First-principles data

## WSe6ICl6 in P-1
r²SCAN+U+rVV10 results
average electron effective mass: 2.50 mₑ

## intermetallic La3Pd3Pt in Imm2
DFT (r2SCAN) results
density of states at the Fermi energy including spin-orbit interaction: 0.63 per eV per atom

## ScNi4Ga8 in I4/mmm
DFT (r2SCAN) results
ΔE_f: -0.42 eV atom⁻¹

## barium strontium indium arsenide (BaSr2In2As4) in C2/m
r²SCAN+rVV10 results
principal component of the electric field gradient at the barium site: 8.56 ×10²¹ V/m²
EFG asymmetry (Ba): 0.33
Ba quadrupolar coupling constant C_Q (absolute value): 48.8 MHz
highest nuclear quadrupole resonance frequency of barium: 24.9 MHz
principal component of the electric field gradient at the strontium site: 3.45 ×10²¹ V/m²
EFG asymmetry (Sr): 0.13